Simulation summary

Within r²SCAN+rVV10, La2AlSe5 in P21/c is found to have a volume of 24.8 Å³ per atom.
Within r2SCAN, the (100) surface of K2Na2VMo3O12 in P4mm is found to have a surface energy of 0.87 J/m².